Calculated properties

formula; space group; case; method; result; experiment
rhombohedral Cs3K2AgSb2; #166; -4.5% isotropic strain within the (0001) plane; HSE; calculated band gap Eg 1.79 eV; -
trigonal In4P3As; #156; -; GGA-PBEsol; formation energy per atom -0.20 eV/atom; -
tetragonal YSc2InN4; #139; under uniaxial strain of +2% in the [110] direction; GGA-PBEsol; volume per atom 12.5 Å3/atom; -
In5Al2As4P3; R3m; +6.75% shear strain between [1-100] and [0001]; DFT-LDA; calculated Eg^dir 0.196 eV; -
rhombohedral CsKScInCl6; #146; -; optB88-vdW; volume per atom 31.4 Å3/atom; -
tetragonal In4GaP5; #82; -; HSE; calculated Eg^dir 1.594 eV; Ga0.2In0.8P (alloy, F-43m): band gap = 1.54 eV (single crystal, 300 K, direct, absorption)
monoclinic NbV2N; #12; -; HSE; calculated band gap Eg 0.00 eV; -
Sr3P2; P-3m1; -; GGA-PBEsol; volume per atom 29.4 Å3/atom; -